Calculated properties

N12 gives the (11-20) surface of LiBa2AgP2 (P-6m2) (4.4 Å film) a conduction band minimum below the vacuum level of 1.6 eV. r²SCAN predicts that substitutional Sb on the Se site in stannite-type CZGeSe (1 of 16 replaced) (remark: doubtful) has a ΔE_sub of 1.4 eV. SevenNet-l3i5 (machine-learned potential) gives Ti3Zn2Ga (P4/mmm, tetragonal) a softest optical mode frequency at q = 0 (negative if unstable) of 90.30 cm^-1. TM gives a free-standing 2D crystal of Ni5SnSe2 (I4/mmm, tetragonal) (layer count 1) an electron work function of 4.7 eV.